Simulation summary

Task: estimate the r2SCAN result for PrRu₂Al₁₀ intermetallic [Cmcm].
Answer: CIELAB lightness L* 81, CIELAB a* 0.00, colour coordinate b* 2 and chroma (C*ab) 2

Task: estimate the r2SCAN result for LaZrNi₂As₂ (lanthanum zirconium nickel arsenide) [P3̄m1].
Answer: CIELAB lightness L* 71, CIELAB a* 0.00, colour coordinate b* 3 and chroma (C*ab) 3

Q: What does r2SCAN give for CeCrOS₂ [C2/m]?
A: The CIELAB lightness L* is 61, the CIELAB a* is 1, the colour coordinate b* is 2 and the chroma (C*ab) is 2.

Task: estimate the r2SCAN result for Sr₃Ni₄Ga₄ intermetallic [I4̄3m].
Answer: CIELAB lightness L* 77, CIELAB a* -2, colour coordinate b* 5 and chroma (C*ab) 6

Q: What does r2SCAN give for Ca2Rh [C2/m]?
A: The CIELAB lightness L* is 75, the CIELAB a* is 1, the colour coordinate b* is 3 and the chroma (C*ab) is 3.

Q: What does r2SCAN give for MgAg₂Zn intermetallic [I4̄m2]?
A: The CIELAB lightness L* is 88, the CIELAB a* is 4, the colour coordinate b* is -4 and the chroma (C*ab) is 6.

Task: estimate the r2SCAN result for SrPdCuZn intermetallic [R3m].
Answer: CIELAB lightness L* 79, CIELAB a* 3, colour coordinate b* 4 and chroma (C*ab) 5

Task: estimate the r2SCAN result for ZrAgAuZn intermetallic [F4̄3m].
Answer: CIELAB lightness L* 75, CIELAB a* -1, colour coordinate b* -2 and chroma (C*ab) 2

Q: What does r2SCAN give for Sc2Nb3Si4 [P21/c]?
A: The CIELAB lightness L* is 75, the CIELAB a* is 1, the colour coordinate b* is 1 and the chroma (C*ab) is 2.

Q: What does r2SCAN give for Cs₂PbF₅ (cesium lead fluoride) [Immm]?
A: The CIELAB lightness L* is 25, the CIELAB a* is 3, the colour coordinate b* is -4 and the chroma (C*ab) is 5.

Task: estimate the r2SCAN result for CrCoNiRh intermetallic [Pmmm].
Answer: CIELAB lightness L* 87, CIELAB a* 0.00, colour coordinate b* -2 and chroma (C*ab) 2

Q: What does r2SCAN give for Fe2RuZnN [P4/mmm]?
A: The CIELAB lightness L* is 77, the CIELAB a* is 3, the colour coordinate b* is 2 and the chroma (C*ab) is 3.

Q: What does r2SCAN give for LaMgNi₈B₂ (lanthanum magnesium nickel boride) [P6/mmm]?
A: The CIELAB lightness L* is 83, the CIELAB a* is -1, the colour coordinate b* is 8 and the chroma (C*ab) is 8.

Q: What does r2SCAN give for Ti₂NbRu₃ intermetallic [P4/mmm]?
A: The CIELAB lightness L* is 81, the CIELAB a* is -1, the colour coordinate b* is -4 and the chroma (C*ab) is 4.

Task: estimate the r2SCAN result for ZrCo₄Ni intermetallic [F4̄3m].
Answer: CIELAB lightness L* 80, CIELAB a* 3, colour coordinate b* -4 and chroma (C*ab) 5

Task: estimate the r2SCAN result for Mg₃Zn₃Ga intermetallic [C2/m].
Answer: CIELAB lightness L* 90, CIELAB a* -1, colour coordinate b* -2 and chroma (C*ab) 2

Q: What does r²SCAN+rVV10 give for Ba2Sr4Sb3F2 [I4/mmm]?
A: The CIELAB lightness L* is 60, the CIELAB a* is -4, the colour coordinate b* is -5 and the chroma (C*ab) is 7.

Task: estimate the r2SCAN result for HfAgGe (hafnium silver germanide) [I4/mmm].
Answer: CIELAB lightness L* 75, CIELAB a* 2, colour coordinate b* 5 and chroma (C*ab) 5

Task: estimate the r2SCAN result for Sc₃Ir₂Zn₃ intermetallic [P6̄2m].
Answer: CIELAB lightness L* 79, CIELAB a* 4, colour coordinate b* 2 and chroma (C*ab) 5

Q: What does r2SCAN give for Ba₂Ag₇In intermetallic [P4̄m2]?
A: The CIELAB lightness L* is 86, the CIELAB a* is 1, the colour coordinate b* is 0.00 and the chroma (C*ab) is 1.

Q: What does r2SCAN give for Dy₂Rh₃Si₅ (dysprosium rhodium silicide) [Ibam]?
A: The CIELAB lightness L* is 71, the CIELAB a* is 3, the colour coordinate b* is 2 and the chroma (C*ab) is 4.

Task: estimate the r2SCAN result for La₃Co₂ intermetallic [R3̄c].
Answer: CIELAB lightness L* 82, CIELAB a* -2, colour coordinate b* 0.00 and chroma (C*ab) 2

Q: What does r2SCAN give for BaMg4Sn2 [P42/mnm]?
A: The CIELAB lightness L* is 81, the CIELAB a* is -1, the colour coordinate b* is 1 and the chroma (C*ab) is 1.

Task: estimate the r2SCAN result for LaPd₂Al₃ intermetallic [Cmcm].
Answer: CIELAB lightness L* 79, CIELAB a* -3, colour coordinate b* 6 and chroma (C*ab) 7